First-principles data

* HF + GeHF₂(SiH₃) → GeF₃(SiH₃) + H₂ (in water), undissociated species, c = 1 mol/L, pure H2O as implicit solvent only: ωB97M-V/C-PCM//B3LYP-D4 (remark: checked against only a few measurements) Gibbs free energy change for the reaction at 25 °C -47.6 kJ mol⁻¹
* CuOCp adsorbed on Cu(111): RPBE//rev-vdW-DF2 (remark: the same calculation in rev-vdW-DF2 missed its lab check) formation energy relative to Cu(s), CH₄(g), H₂O(g) and H₂(g) 8.42 eV
* substrate-free HfO₂ film 6 cation layers thick, cut parallel to the (1̄11) plane of the monoclinic P21/c crystal, bare, doped with 1 Ti for Hf per 44 Å² cell, dopants in the outermost cation layer: r2SCAN+rVV10 (remark: this method missed its lab check) segregation energy relative to the slab center (negative = favorable) -0.275 eV per Ti
* low-density amorphous InGaZnO₄ (5.53 g/cm³), O atom (bonded to 1 In, 1 Ga and 1 Zn; 2.92 Å from the defect) at an O vacancy holding one H (charge +1; as H on metal; the missing O was bonded to 1 In, 2 Ga and 1 Zn; nearest metals Ga at 1.7 Å, In at 2.5 Å, Ga at 2.6 Å, Zn at 2.7 Å and Ga at 3.4 Å): r²SCAN (remark: such values missed their lab check; a learned potential made the glass; the sign means little, as η is near 1) ¹⁷O QCC (C_Q) 4.36 MHz, asymmetry parameter η of the electric field gradient tensor 0.98
* F adatom on a freestanding GaS monolayer: r2SCAN+rVV10 (remark: the same atoms are lower as another defect; not checked against measurements) ΔHf(q = 0) vs F₂ gas -1.55 eV
* anatase TiO₂ co-doped with 2 Ga and 1 W on Ti sites per 8 formula units, most stable ordering identified (Cm), optimized at zero stress: r2SCAN+rVV10 (remark: not checked against measurements) normalized projection of the VBM onto O atoms 0.96, proportion of the conduction band edge derived from titanium states 0.97
* NH₂/NH-terminated β-Si₃N₄(0001) (6.0 NH₂ nm⁻², 6.0 NH nm⁻²), band of the N-H stretch of weakly hydrogen-bonded NH bonded to two Si (one mode per cell) at the reacting site before the step N-MoF5* + NH3 → N-MoF4(NH2)* + HF (earlier: MoF6 binds at N-H and loses F as HF; one surface proton had also moved), supercell cross-section 1.5 nm²: rev-vdW-DF2 (remark: such values missed their lab check in r2SCAN+rVV10) harmonic vibrational wavenumber ν̃ 3223 cm⁻¹
* CH₂C(OH)CHCO* → CH₂C(O)CHCO* + H* on Ni(111): RPBE//rev-vdW-DF2 (remark: not checked against measurements) ΔE_rxn (species adsorbed separately) -0.12 eV